Task: estimate the rev-vdW-DF2 result for SiH3SiH2/Si-terminated NbSi2(10-12) with an Br precoverage of 6.5 nm⁻² (1.53 nm² cell) (remark: this method missed its lab check on clean surfaces; the surface itself rearranges; the layer rearranges into a higher form than its reference, and a lower one may exist; an adsorbed state may be short-lived).
Answer: E_form using SiH4 gas and H2 gas as references -0.49 eV

Q: What does rev-vdW-DF2 give for the reaction Zr(Cp)* → Zr* + (Cp)* on Al-terminated D023-ZrAl3(110) (remark: this method missed its lab check)?
A: The activation energy from the adsorbed reactant is 2.55 eV.

Task: estimate the rev-vdW-DF2 result for an ordered monolayer of the alcohol C8H18O (R-OH → RO* + H*, R = octyl, H* on a surface anion) on clean rutile TiO2(110) (5.23 molecules per nm², 2 per cell) (remark: this kind of calculation missed its lab check; sensitive to the slab's thickness; protons moved, so the layer isn't quite the equation's product).
Answer: monolayer height, measured from the uncoated surface's highest atom to the molecules' highest atom with H omitted 10.6 Å

Task: estimate the LAK ΔSCF on r2SCAN geometries result for the metal atom (of those within 4 Å) whose 1s level changes most at an O vacancy (charge +2) in amorphous In-Ga-Zn-O (In:Ga:Zn = 3:2:1) (remark: not checked against measurements; a learned potential made the glass; some sites include a lasting rearrangement of the glass).
Answer: 1-standard-deviation spread of the Ga 2p XPS chemical shift over the 9 sites at which that atom is gallium 0.51 eV

Task: estimate the HSE06 result for a H–Ta defect pair (H_i–Ta_Hf) in monoclinic HfO2 (charge +1, spin 1/2, about C1 symmetry, nucleus: O with 1 Ta at 2.15 Å and 3 Hf at 2.16 to 2.25 Å, 2.15 Å from the atom with the most spin) (remark: this charge is never the stable one).
Answer: a_iso(¹⁷O) -1.06 MHz, anisotropic part b of the ¹⁷O hyperfine interaction (A∥ = a_iso + 2b) -3.22 MHz, ¹⁷O quadrupole coupling constant 0.96 MHz, EFG asymmetry parameter η 0.58, net spin within the atom's Voronoi cell 0.028 electrons and l = 1 component of the spin population in the atom's PAW sphere 0.005 electrons

Task: estimate the r2SCAN-D4//ωB97X-D3(BJ) result for the gas-phase dissociative ionization e⁻ + Ga(NH2)(NHtBu)2 → Ga(NH2)(NHtBu) + NHtBu⁺ (rearranged) + 2 e⁻ (remark: not checked against measurements).
Answer: thermodynamic energy threshold E_thr at 0 K 8.32 eV

Q: What does r2SCAN ΔSCF on HSE06 geometries give for a Si atom (bonded to 1 H at 1.45 Å and 3 O at 1.62 to 1.65 Å; bonded to the added H; 1.9 Å into the amorphous SiO2 from the interface) at a regular Si-Si bond with added 2 H (charge 0; 1.2 Å into the amorphous SiO2 from the interface) in a stack of SiO2 on Si(001) (remark: atoms' shifts narrowly missed their lab check; one small model of the interface; the frozen core made Si's shifts 12% too large in test molecules)?
A: The change in the same atom's Si 2p binding energy on introducing the defect is 0.40 eV.

Task: estimate the ωB97X-D3(BJ) result for the reactant complex of the gas-phase protolysis SnCl4 + (CH3)3CNH2 → Sn((CH3)3CNH)Cl3 + HCl (singlet).
Answer: r_Sn–Cl (bond cleaved in the reaction) 2.33 Å, Mayer bond order of the Sn–Cl bond broken in the reaction 0.93, r_H–N (bond cleaved in the reaction) 1.02 Å, Mayer bond order of the H–N bond broken in the reaction 0.95, Sn–N distance (bond formed in the reaction) 2.34 Å and Sn-N Mayer bond order (bond formed by the reaction) 0.47

Task: estimate the r2SCAN+rVV10 result for a single Cl2 molecule on a suspended h-BN monolayer with a two-ring decavacancy whose 8 edge atoms are each saturated by a single H (the relaxed defect's two sides differ, and one is called the upper, at the transition state for passing through) (remark: the molecule can also react with the sheet).
Answer: pore expansion, average in-plane shift of the nearest H atoms away from the guest 0.13 Å and pore expansion, average in-plane shift of the nearest N atoms away from the guest 0.07 Å

Task: estimate the r2SCAN+rVV10//rev-vdW-DF2 result for the reaction SiI3OCH(CH2N(CH3)2)(CH3)* → dmap* + SiI3* on Ni/Si-terminated NiSi(010) (axes b < a < c) (dmap: 1-dimethylamino-2-propoxide) (remark: the same calculation in rev-vdW-DF2 missed its lab check; the surface itself rearranges; the path may rise further; it probably has a faster way to split; only an estimate, as no saddle converged).
Answer: activation energy from the adsorbed reactant 0.30 eV

Q: What does a mean-field microkinetic model on r2SCAN+rVV10//rev-vdW-DF2 (worse than guessing on published processes) give for thermal ALD of Ni on Ni(111) using Ni(EtCp)2 followed by NH3 (doses: 10 Pa for 2 s then 100 Pa for 10 s, with 5 s purges) (remark: this model missed its lab check; the model has no sink for the precursor's carbon, so any that stays limits growth; saturation is unsure, as dense layers rebuild the surface; no growth of Ni, with solid C favoured; that may be false, as this functional puts deposition too far uphill)?
A: The net Ni gain per ALD cycle at a substrate temperature of 100 °C is 0.00 atoms/nm², the net Ni gain per ALD cycle at a substrate temperature of 200 °C is 0.00 atoms/nm² and the net Ni gain per ALD cycle at a substrate temperature of 300 °C is 0.00 atoms/nm².

Q: What does r2SCAN give for interstitial Ir in amorphous Nb2O5 (mean over cells' lowest sites) (remark: not checked against measurements; a learned potential made the glass; a charge between them is left out, as it didn't stay on the guest)?
A: The (+/−) charge transition level above the VBM is 2.75 eV.